First-principles data

Nb2Se [C2/m] | r2SCAN+SOC | DOS within ~0.4 eV of E_F 0.563 states/eV per atom
tetragonal AsHf2SiTe2 [P-4m2, No. 115], sheet, 1 layer | r2SCAN | DOS within ~0.2 eV of E_F 0.206 states/eV per atom
tetragonal As4CdIn2Sn [I-42m, No. 121] | PBEsol | volume 28 Å^3/atom
monoclinic Ti3W5 [C2/m, No. 12], neutral antisite titanium on the tungsten sublattice (next to 2 Ti and 6 W), 24-atom cell | r2SCAN | average displacement of first-nearest-neighbor atoms away from the defect site 0.027 Å | largest atomic shift in the host crystal 0.083 Å
cubic Fe2TiZn20 [Fd-3m, No. 227] | SevenNet-0 (machine-learned potential) | volume 15 Å^3/atom
trigonal Al3NbTi2(11-20) slab [P-3m1, No. 164], 6.8 Å film | r2SCAN (remark: doubtful: it includes the strain energy of another functional's geometry) | surface energy γ 1.8 J m-2
tetragonal FeHf3Rh2(110) slab [P4/mmm, No. 123], 8.8 Å film | LDA | work function Φ 4.0 eV
tetragonal AuRuTa [I4mm, No. 107] | PBEsol | arithmetic mean of the Voigt and Reuss shear moduli 60.58 GPa | isotropic Young's modulus in the Voigt–Reuss–Hill (VRH) scheme 167.1 GPa | elastic stiffness coefficient c11 284.8 GPa | elastic stiffness coefficient c12 269.3 GPa | elastic stiffness coefficient c13 174.3 GPa | elastic stiffness coefficient c33 292.6 GPa
Cu3SbSe4 [I-42m], Pt substituting for Sb, 1 in 4 | r2SCAN | cell parameter a 5.629 Å | lattice constant c 11.17 Å | ⟨d_NN⟩ (dopant site, 4-fold coordination) 2.431 Å | atomic volume change ΔΩ/Ω_0 -2.307 %
trigonal Br3InK [P-3, No. 147] | r2SCAN | cell parameter a 8.595 Å | lattice constant c 10.87 Å
trigonal CHfMoN [P31m, No. 157], substitutional bismuth on the molybdenum site (3-fold site), 1 in 9 | HSE06 | DOS within ~0.4 eV of E_F 0.224 states/eV per atom
monoclinic ordered Hf0.5Zr0.5S2 [C2/c, No. 15], sheet, 1 layer | rVV10 | IP 6.6 eV
orthorhombic Nb13Rh3 [Amm2, No. 38] | N12 | DOS within ~0.4 eV of E_F 0.880 states/eV per atom
monoclinic Al2O4Sr [C2, No. 5] | rigid-ion Morse (force field) | bulk elastic modulus 71 GPa
tetragonal CoIr2Zn(100) slab [I-4m2, No. 119], 3.7 Å film | r2SCAN | work function Φ 4.1 eV
orthorhombic F3OW [Cmcm, No. 63], sheet, 1 layer | MS-PBEl | work function Φ 5.4 eV